Simulation summary

r2SCAN meta-GGA run on orthorhombic SrLa₃Te₄ in #65 finished: mean atomic volume = 34.8 Å³/atom
HSE06 hybrid DFT run on monoclinic Pb₂Cd₃SeTe₄ in #8 finished: theoretical band-gap energy = 1.76 eV
HSE06 hybrid DFT run on HfPdSb in P-62m, +0.5% biaxial strain in the (0001) plane finished: average DOS within approximately ±0.2 eV of the Fermi level = 0.639 states/eV per atom
DFT (PBEsol) run on orthorhombic Ru₂CoNiSi₄ in #65, (010)-plane biaxial strain: +1.5%, cell clamped out of plane (remark: doubtful: the average over energy may be far from the value at the Fermi level itself, and can even change the other way) finished: average DOS within approximately ±0.2 eV of the Fermi level = 0.679 states/eV per atom
DFT (PBEsol) run on tetragonal MoSiC₂ in #115, P = 2.5 GPa (remark: without LO-TO splitting) finished: highest-frequency Γ mode without LO–TO splitting = 729 1/cm
DFT (PBEsol) run on Mg4ZnSeTe4 in Cm (remark: doubtful) finished: hole conductivity effective mass (directional harmonic mean) = 0.389 m₀
MACE-MPA-0+D3(BJ) (machine-learned potential) run on orthorhombic InAlS₂Se in #36 finished: heat of formation = -0.84 eV/atom
mTASK run on Pb2SnHf3O9 in Cmmm finished: photon energy at which the absorption coefficient reaches 10 μm⁻¹ = 4.394 eV, reflectivity R(λ = 589 nm) = 15.49 %, n at 589 nm = 2.298, extinction coefficient k at 589 nm = 0.000, n at 193 nm = 2.528, extinction coefficient k at 193 nm = 1.147
DFT (PBEsol) run on tetragonal MgRuO₄ in #88 (remark: doubtful) finished: mean atomic volume = 10.5 Å³/atom
r2SCAN+D3(BJ) run on Ga2Sb2Se3Te3 in P2/m finished: heat of formation = -0.25 eV/atom
MACE-MPA-0 (machine-learned potential) run on tetragonal YFeIrSi₂ in #119, +1% isotropic strain within the (001) plane finished: mean atomic volume = 16.1 Å³/atom
B1WC run on AgAlSiTe4 in I-4, +2.4% uniaxial strain along [001], other dimensions held finished: theoretical band-gap energy = 1.94 eV
PET-OMAD-S (machine-learned potential) run on rhombohedral Sc₆MoO₁₂ in #148 finished: mean atomic volume = 11.2 Å³/atom
DFT-LDA run on orthorhombic LaCo₄Si in #65 finished: net spin moment = 0.44 μB/atom
SG4 run on YbRh3B2 in P6/mmm finished: mean atomic volume = 12.5 Å³/atom
DFT (PBEsol) run on rhombohedral Mg₄SSe₂Te in #160 finished: mean atomic volume = 26.8 Å³/atom
MACE-MPA-0 (machine-learned potential) run on Sn3CdS4 in Pm-3m, -2.4% biaxial strain in the (001) plane, other dimensions held finished: total energy per atom referenced to zero strain = 12.53 meV/atom, average in-plane normal stress (+ tensile, − compressive) = -3.690 GPa
r2SCANh run on chalcopyrite AgTlTe₂ (remark: doubtful: the k-mesh, or the interpolation on it, may be too coarse) finished: theoretical band-gap energy = 0.17 eV; vs experimental value: AgTlTe2 (phase not stated): band gap = 0.6 eV
HSE06 hybrid DFT run on hexagonal Hf₂FeN in #194, in the Hf₂GaN lattice finished: theoretical band-gap energy = 0.00 eV
HSE06 hybrid DFT run on tetragonal Co₂Ag₃Al₃ in #123 finished: theoretical band-gap energy = 0.00 eV
PBEsol+DMFT run on O1-nickel(IV) oxide, ε_[0001] = -3%, uniaxial finished: largest paramagnetic-state d-shell local moment at long times = 0.039 Bohr magnetons, largest instantaneous d-electron local moment = 1.192 Bohr magnetons
DFT-LDA run on rhombohedral Ir₄As₄TeS₃ in #146 finished: theoretical band-gap energy = 1.12 eV
LDA (VWN) run on hexagonal CaHgGe in #194 finished: average DOS within approximately ±0.2 eV of the Fermi level = 0.175 states/eV per atom
DFT (PBEsol) run on Al2Ga2S5Se in C2 finished: mean atomic volume = 18.1 Å³/atom